When Zn2CuF8 in C2/m is calculated with r²SCAN, the cell volume per atom is 11.2 Å^3/atom. When SnCaLi2F8 in I-4 is calculated with HSE, the calculated VBM–CBM gap is 7.24 eV. When Ru-99 Moessbauer spectrometry of Pt6RhRu2 in C2/m is calculated with r²SCAN, the δ(Ru) relative to metallic Ru is -0.21 mm/s, the eQV_zz(Ru) is 0.10 mm/s, the electric field gradient (EFG) Vzz at ruthenium nuclei is 1.28 ×10²¹ V/m² and the ηQ(Ru) is 0.67. We ran r²SCAN on Ag2GeP2 in I-42d and found that its Im ε_inter at ħω = 0.5 eV is 0.11, its Im ε_inter at ħω = 0.75 eV is 0.44, its Im ε_inter at ħω = 1 eV is 0.61, its Im ε_inter at ħω = 1.25 eV is 0.69, its Im ε_inter at ħω = 1.5 eV is 0.94 and its Im ε_inter at ħω = 2 eV is 3.3. When RuAlPbO6 in P-31c is calculated with r²SCAN, the magnitude of the Ru spin magnetic moment with spin-orbit coupling is 1.44 Bohr magnetons. We ran r²SCAN+rVV10 on Cs3AuTe2 in R-3c and found that its average Bader volume of Cs is 43.7 Å3, its average Bader volume of Au is 41.4 Å3 and its average Bader volume of Te is 56.2 Å3. When Sn3PtK in I4mm is calculated with r²SCAN, the calculated energy gap including spin-orbit interaction is 0.00 eV. We ran r²SCAN+rVV10 shifted to the HSE06 gap on Na2RbCs3As2 in P3m1 and found that its calculated absorption onset relative to the band gap is 0.31 eV, its photon energy at which the direct absorption coefficient reaches 10 μm⁻¹ is 1.87 eV, its optical absorption coefficient for vertical transitions at a wavelength of 589 nm is 32 per μm and its theoretical maximum power conversion efficiency of a 0.5 μm thick solar cell from direct absorption is 21.9 %. When InAgRbBr6 in C2 is calculated with r²SCAN+rVV10 shifted to the HSE06 gap, the n∞ is 2.07, the ion-clamped dielectric constant is 4.27, the n(589 nm) is 2.15, the Δn (long-wavelength limit) is 0.410, the birefringence at 589 nm is 0.259 and the photon energy at which the direct absorption coefficient reaches 1 μm⁻¹ is 1.25 eV. When SnMgCe in Pnma is calculated with r²SCAN, the D(EF) with spin-orbit interaction is 0.39 per eV per atom. We ran r²SCAN on MnCr6V5 in Cmmm and found that its net magnetization is 0.22 μ_B/atom. When Na3BaSr2Bi3 in Amm2 is calculated with r²SCAN+rVV10, the ΔE_hull is 1 meV per atom, the cohesive energy per atom is 2.84 eV/atom, the D_calc is 5.46 g/cc and the formation energy per atom including spin-orbit coupling is -0.917 eV/atom.